Crystal  Symmetry  System  Method  Result
Ba5Rh2Au  Fmmm  neutral Rh interstitial, 32-atom cell  PBEsol  DOS within ~0.4 eV of E$_F$ 0.642 states/eV per atom
MgPtAgGa(110) surface  F$\bar{4}$3m  11.1 Å slab  r2SCAN+SOC  DOS within ~0.2 eV of E$_F$ 0.325 states/eV per atom
Li$_2$CuAsS$_4$  I$\bar{4}$2m  Ni substituting for Li, 1 out of 8  B1WC  total magnetization of the cell 1 μB
stannite Cu$_2$CdGeSe$_4$(100) surface  I$\bar{4}$2m  8.6 Å slab  PBEsol  specific surface energy 0.71 J/m2